Formula & Symmetry & Theory & Mean distance from Nb to its nearest neighbour [Å] \\
\hline
orthorhombic NbVO5 & Ama2, no. 40 & PBEsol & 1.705 \\